Formula; Space group; Functional; Cell volume per atom [Å3/atom]
GaAl₂ScN₄; Cmmm; r2SCAN; 9.4